First-principles data

Calculations on YNaSSe (space group R3m) with HSE06 hybrid DFT yield a lowest ω<sub>opt</sub>(Γ) (< 0 if imaginary) of 118.9 cm^-1. Calculations on AgInTe2 (space group I-42m) (+0.5% biaxial strain in the (110) plane) with r2SCAN meta-GGA yield a lowest ω<sub>opt</sub>(Γ) (< 0 if imaginary) of 33.81 cm^-1, a direction-averaged optical dielectric constant of 7.595 and a direction-averaged n(0) of 2.756. Experimentally, unstrained AgInTe2 (I-42d) has an electronic permittivity of 11.9 (298 K). Experimentally, unstrained AgInTe2 (chalcopyrite, I-42d) has a refractive index of 3.4. Calculations on GaB<sub>4</sub>As<sub>3</sub>Sb<sub>2</sub> (space group R3m) with PET-OMat-S (machine-learned potential) yield a lowest ω<sub>opt</sub>(Γ) (< 0 if imaginary) of 29.69 cm^-1. Calculations on CdI2-type vanadium(IV) telluride (+2.25% shear strain between [1-100] and [11-20]) with HSE06+D3(BJ) yield a lowest ω<sub>opt</sub>(Γ) (< 0 if imaginary) of 108.2 cm^-1. Calculations on Al<sub>2</sub>Ga<sub>3</sub>N<sub>3</sub>As<sub>2</sub> (space group R3m) with PET-OMAD-S (machine-learned potential) yield a lowest ω<sub>opt</sub>(Γ) (< 0 if imaginary) of 48.41 cm^-1. With HSE12s, we obtain for WCrN (space group P4/nmm) a lowest ω<sub>opt</sub>(Γ) (< 0 if imaginary) of 102.4 cm^-1. Calculations on MoMgBr<sub>6</sub> (space group R-3) with HSE06 hybrid DFT yield a lowest ω<sub>opt</sub>(Γ) (< 0 if imaginary) of 58.28 cm^-1. With PET-OMAD-S (machine-learned potential), we obtain for CaAgBi (space group F-43m) a lowest ω<sub>opt</sub>(Γ) (< 0 if imaginary) of 106.2 cm^-1. Calculations on BaMgAsBr (space group P4/nmm) with vdW-DF2 yield a lowest ω<sub>opt</sub>(Γ) (< 0 if imaginary) of 39.08 cm^-1. With DFT (PBEsol), we obtain for LaIrZn (space group P-6m2) (+1.6% uniaxial strain along [1-100]) a lowest ω<sub>opt</sub>(Γ) (< 0 if imaginary) of 70.05 cm^-1. With r2SCAN meta-GGA, we obtain for GaMgNiRu (space group F-43m) (on the lattice of RuNiZnGa) a lowest ω<sub>opt</sub>(Γ) (< 0 if imaginary) of 212.7 cm^-1. Calculations on SnCs<sub>2</sub>Cl<sub>2</sub>I<sub>2</sub> (space group I4/mmm) with DFT (PBEsol) yield a lowest ω<sub>opt</sub>(Γ) (< 0 if imaginary) of 24.68 cm^-1. With r2SCAN meta-GGA, we obtain for BiGa<sub>2</sub>SbO<sub>8</sub> (space group Immm) a lowest ω<sub>opt</sub>(Γ) (< 0 if imaginary) of 73.04 cm^-1. Calculations on AuSr<sub>6</sub>N (space group C2/m) with HSE06 hybrid DFT yield a lowest ω<sub>opt</sub>(Γ) (< 0 if imaginary) of 48.59 cm^-1. Calculations on Mg<sub>2</sub>PAt (space group I-42d) with PET-MAD-S 1.6+D3(BJ) (machine-learned potential) yield a lowest ω<sub>opt</sub>(Γ) (< 0 if imaginary) of 45.60 cm^-1. With DFT (PBEsol), we obtain for Ca2ZnSn (space group P4/mmm) a lowest ω<sub>opt</sub>(Γ) (< 0 if imaginary) of 34.25 cm^-1. With HSE12s, we obtain for diindium pentatelluride (space group I4/m) (-3% biaxial strain in the (001) plane) a lowest ω<sub>opt</sub>(Γ) (< 0 if imaginary) of 45.31 cm^-1. With DFT (PBEsol), we obtain for rhenium diboride (space group P6<sub>3</sub>/mmc) a lowest ω<sub>opt</sub>(Γ) (< 0 if imaginary) of 44.46 cm^-1. Calculations on Ag<sub>2</sub>Sc<sub>3</sub> (space group P-3m1) with PET-OMat-S (machine-learned potential) yield a lowest ω<sub>opt</sub>(Γ) (< 0 if imaginary) of 88.66 cm^-1. Calculations on AlAgPtCu (space group F-43m) with DFT (PBEsol) yield a lowest ω<sub>opt</sub>(Γ) (< 0 if imaginary) of 118.5 cm^-1. Calculations on PdMg<sub>2</sub>O<sub>4</sub> (space group Cmmm) with SevenNet-l3i5 (machine-learned potential) yield a lowest ω<sub>opt</sub>(Γ) (< 0 if imaginary) of 135.2 cm^-1. Calculations on MnCuGa (space group P63/mmc) (+0.8% biaxial strain in the (11-20) plane) with SevenNet-l3i5 (machine-learned potential) yield a lowest ω<sub>opt</sub>(Γ) (< 0 if imaginary) of 43.66 cm^-1. Calculations on CuSr<sub>2</sub> (space group Pnnm) (on the lattice of Sr2Au) with MACE-MPA-0 (machine-learned potential) yield a lowest ω<sub>opt</sub>(Γ) (< 0 if imaginary) of 39.06 cm^-1. Calculations on Ga<sub>3</sub>ZnLa (space group I-4m2) with DFT (PBEsol) yield a lowest ω<sub>opt</sub>(Γ) (< 0 if imaginary) of 31.60 cm^-1, a phonon contribution to the basal-plane electrical resistivity at 300 K of 26.14 μΩ-cm, a phonon-limited resistivity along the c axis at 300 K of 40.65 μΩ-cm, a total EPC strength λ of 0.356 and an electron MFP at 300 K of 8.671 nm.